harmonic transition-state theory on optB88-vdW//rev-vdW-DF2 predicts that the reaction Ru(dmbd)(CO)3* + O* → Ru(dmbd)(CO)2* + CO2* on Ru(0001) (dmbd: 2,3-dimethylbutadiene) (remark: the same calculation in rev-vdW-DF2 missed its lab check on barriers; a ligand is bound by another atom than usual; only an estimate, as no saddle converged) has a log10 of the forward rate constant in s⁻¹ at 200 °C, per site at unit coverages of -6.2, a log10 of the forward rate constant in s⁻¹ at 300 °C, per site at unit coverages of -2.6 and a log10 of the forward rate constant in s⁻¹ at 400 °C, per site at unit coverages of -0.2. harmonic transition-state theory on optB88-vdW//rev-vdW-DF2 gives the reaction SiH2F2* → SiHF2* + H* on Mo(111) (remark: the same calculation in rev-vdW-DF2 missed its lab check on barriers; it probably has a faster way to split) a lg(k$_{fwd}$/s⁻¹) at 200 °C of 12.6, a lg(k$_{fwd}$/s⁻¹) at 300 °C of 12.7, a lg(k$_{fwd}$/s⁻¹) at 400 °C of 12.8, a log10 of the reverse rate constant in s⁻¹ at 300 °C, per site at unit coverages of 3.6 and a log10 of the fraction of gas-phase collisions with the surface that lead to reaction at 300 °C of 0.0.